| crystal | space group | case | functional | remark | elastic-constant Debye temperature T_D [K] |
|---|---|---|---|---|---|
| AlNiAuMn | Pmmm, #47 | - | PBEsol | not the ground state | 341.6 |
| AlBa2GeP | P2_1/m, #11 | on the lattice of Ba2AlSnP | r2SCAN | - | 180.1 |
| SnGaMg5Ca | C2/c, #15 | - | PBEsol | - | 317.0 |
| LiIn3P2Te2 | P-4m2 | - | PBEsol | - | 200.0 |
| CuZrMg2 | P4/mmm, #123 | - | EAM (force field) | - | 335.2 |
| Ga2Li2O3Te | C2, #5 | - | PBEsol | - | 239.7 |
| WCu3 | Immm | - | PBEsol | - | 279.8 |
| Co4Sc5Si | P4/mmm, #123 | - | HSE06 | - | 482.1 |